First-principles data

NbS2Sn (P21/c, monoclinic) | r2SCAN+rVV10 | formation energy -0.94 eV per atom
CaAl2S4 (calcium thioaluminate) (R-3m, rhombohedral) | rev-vdW-DF2 | formation energy -1.41 eV per atom
AlGa2P3 (P3m1, trigonal), (11-20) surface plane | r2SCAN | surface energy 0.95 J/m²
HSeZr2 (P4/nmm, tetragonal) | r2SCAN+rVV10 | volume 16.5 Å³ per atom
NaLuCl4 (Pbcn) | HSE06 | computed least direct gap 6.52 eV
N2NbSc (R-3m, rhombohedral), (10-14) surface plane | PBEsol | surface energy 1.48 J/m²
Zn24Se6S17 (Pm), (031) surface | r2SCAN (remark: may be polar) | surface energy 0.60 J/m²
KTcO4 (Pbcn) | r2SCAN+rVV10 | formation energy -1.84 eV per atom; vs experiment: KTcO4 (I41/a): formation enthalpy -1.788 eV/atom (298 K)
Y3Sc2Ga3O12 (YSGG) (P31m, trigonal) | HSE06 | computed least direct gap 4.79 eV
H6Rb2SiZn (P63mc, hexagonal) | r2SCAN | formation energy -0.19 eV per atom
CoNi2 (R-3m, rhombohedral) | r2SCAN | magnetic moment 1.11 μB per atom
N49Nb29 (Cm, monoclinic), (010) surface plane | PBEsol | surface energy 0.68 J/m²
EuHg7GaP15 (Cm) | r2SCAN+rVV10 | volume 21.4 Å³ per atom
InNaNb8 (P4mm, tetragonal) | r2SCAN+rVV10 | volume 19.5 Å³ per atom
YPO4 (yttrium phosphate) (P21/c, monoclinic) | r2SCAN | magnetic moment 0.00 μB per atom
columbite-type magnesium metavanadate | r2SCAN | density 4.07 g/cm³ | energy above competing phases 21 meV/atom | cohesive energy 5.78 eV/atom